Calculated properties

According to binary-encounter-Bethe (BEB) theory on G0W0 levels//ωB97X-D3(BJ), gaseous C2F3 (name: trifluorovinyl radical) (remark: this method missed its lab check) has a σ_max (total electron-impact ionization) of 6.77 Å².

According to r²SCAN, gold diffusion via vacancies in hexagonal niobium(III) nitride (space group P-6m2) (on Nb's site, paired with a vacancy of Nb) has a Bader charge on Au in the most stable configuration of 0.06 e, a μ(Au) in the lowest-energy state of 0 μ_B, a ground-state relaxation volume of -1.6 Å^3, a shortest Au-N distance in the lowest-energy state of 2.38 Å and a shortest Au-Nb distance in the lowest-energy state of 2.81 Å.

According to HISS, interstitial Si near the interface of SiO2 on Si(001) (model 3) (0.2 Å into the amorphous SiO2 from interface 1, bonded to 2 O + 2 Si at charge +2, bonded to 1 O + 2 Si at charge 0, Fermi level at the VBM of Si, against Si) (remark: one site in one model; the defect moves or rebonds away from this site; its depth differs with its charge; not checked against measurements) has an E_f (q = +1) of 2.02 eV.

According to r²SCAN with half a core hole, an O atom (neighbours Zn at 1.85 Å (which has 4 O), In at 2.04 Å (5 O), In at 2.04 Å (6 O)) in amorphous indium-zinc oxide (5:1 In:Zn) (defect-free, quenched sample 4, 1 eV broadening, energy scale calibrated to ZnO's measured peak) (remark: such values missed their lab check; a learned potential made the glass) has an oxygen K-edge photoabsorption onset (defined by σ reaching 0.25 Mb) of 531.58 eV, a centre of gravity of the oxygen K-edge X-ray absorption spectrum over 528–548 eV of 538.79 eV, a location of the 1st of 2 maxima in the O K-edge absorption cross-section of 535.0 eV and an O K-edge absorption peak energy (2nd of 2 peaks) of 537.4 eV.

According to GGA-PBEsol, antimony at an interstitial site (Sb_i) in zircon (ZrSiO4) (in the lowest form on its migration path) (remark: not checked against measurements) has a lowest diagonal component of the elastic dipole tensor in its principal axes, for charge state +3 and a Fermi level at the valence band edge (positive if it swells the crystal) of 21.5 eV, an elastic dipole tensor, middle principal component, q = +3, EF at VBM, positive if the defect expands the lattice of 31.5 eV and a largest principal elastic dipole component, q = +3, Fermi level referenced to and set at the VBM (positive sign for lattice dilation) of 39.3 eV.

According to LDA, TiO2 in the rutile structure with Sc on 1 of the Ti sites and Cl on 1 of the O sites in 16 formula units (lowest arrangement found, stress-free, space group Cm, the ideal rutile cell's axes a ≤ b) (remark: the same calculation in r2SCAN+rVV10 missed its lab check; the rutile cell can't hold a distortion that may lower it; the cell is polar, so this may be a frozen ferroelectric's response; undoped rutile TiO2 comes out much too soft) has a soft phonon frequency for polarization along a of 77 cm^-1, a soft-mode wavenumber along b of 77 cm^-1, a wavenumber of the soft transverse optical phonon polarised along c of 74 cm^-1, a soft-mode fraction of the ionic dielectric tensor component ε_ion,aa of 0.14, a Δε_soft/ε_ion along b of 0.14 and a fractional soft-mode contribution to ε_ion along c of 0.41.

According to HSE06 + one-dimensional multiphonon theory, the lithium–aluminum complex (Li_Zn–Al_Ga) in monoclinic indium gallium zinc oxide (space group P2/m) (with its cations ordered, net spin 1 μB at charge 0 and 0 μB at charge -1) (remark: the pair isn't bound at some charges; the carrier changes its orbital on the way; such values missed their lab check badly, and real capture can be far faster) has a direct NMP electron capture cross section, 300 K, charge state 0 of 2.1e-20 cm², a direct NMP electron capture cross section, 150 K, charge state 0 of 2.3e-21 cm², a direct NMP electron capture cross section, 450 K, charge state 0 of 1.2e-19 cm², a nonradiative electron capture coefficient at room temperature, direct multiphonon emission, for a center initially in charge state 0 of 5e-13 cm³/s and a local Arrhenius activation energy of the electron-capture cross-section σn at about 300 K, trap charge 0 before capture of 0.11 eV.

According to PBEsol ΔSCF on r²SCAN+rVV10 geometries, a Co atom (in C11H10Co2O5; bonded to 4 C, and to Pt of the surface) of the adsorbed product of the step CCTBA → CO* + C11H10Co2O5* (CCTBA dissociates at its Co-C bond) on Pt(111) (clean surface) (coverage 0.94 per nm²) (remark: not checked against measurements; the program warned about the relaxation's electronic state; the product may have lower forms; less sure for a transition metal in a compound) has a core-level Co 2p3/2 binding-energy shift (relative to Co bonded to 5 C and Co in gaseous CCTBA, after adding the adsorbate-free surface's work function) of -1.86 eV.

At the PBEsol on HSE06 geometries level, the boron–aluminum complex (B_Si–Al_Si) in 4H-carborundum (space group P63mc) (4H polytype, charge -1, spin 1/2, on the hexagonal site of Si and the quasi-cubic site of Si, about Cs symmetry, nucleus: Si with 4 C at 1.86 to 1.89 Å, 1.86 Å from the atom with the most spin) (remark: the isotropic part lacks core polarization) shows an isotropic ²⁹Si hyperfine parameter A_iso of 18.4 MHz and a ²⁹Si dipolar hyperfine coupling T (A∥ = a_iso + 2T) of 0.17 MHz.

According to HSE, the hafnium–carbon complex (Hf_Zr–C_O) in monoclinic zirconium oxide (charge +1, spin 1/2, on the O site with 3 Zr at a mean 2.09 Å, about C1 symmetry, nucleus: O with 1 C at 1.44 Å and 3 Zr at 2.23 to 2.24 Å, 1.44 Å from the atom with the most spin) has a ¹⁷O hyperfine coupling (Axx + Ayy + Azz)/3 of -10.1 MHz, a ¹⁷O anisotropic hfi parameter (A∥ − a)/2 of -12.2 MHz, an oxygen-17 quadrupole coupling constant (QCC) of -7.10 MHz, a η of 0.40, a site spin magnetisation (Voronoi-cell integration) of 0.075 electrons and a s contribution to the site's PAW-sphere spin magnetisation of 0.001 electrons.

At the r²SCAN with HSE06 band edges level, interstitial Ar in B-Nb2O5 (space group C2/c) (remark: a lower state may be missing; the carriers may be the host's own; the host's gap is unsure; the carriers probably lie mostly on the host's atoms; the guest may have taken a host atom's site) shows a (4+/3+) charge transition level above the VBM of 0.58 eV, a (4+/3+) charge transition level below the CBM of 3.48 eV, a (3+/2+) charge transition level above the VBM of 1.64 eV, a (3+/2+) charge transition level below the CBM of 2.42 eV, a (2+/0) charge transition level above the VBM of 1.99 eV and a (2+/0) charge transition level below the CBM of 2.07 eV.

At the r²SCAN+rVV10 level, the band of the bend of OH bonded to Si (one mode per cell) at the reacting site after the step O-H* + Hf(OEt)4 → O-Hf(OEt)3* + EtOH on α-cristobalite SiO2(101) with 4.9 single silanols per nm² (1.6 nm² cell) (remark: such values missed their lab check in r2SCAN+rVV10; the product may have lower forms) shows a vibrational frequency in the harmonic approximation of 1142 cm^-1 and a harmonic vibrational frequency upon H-to-D isotopic substitution of 838 cm^-1.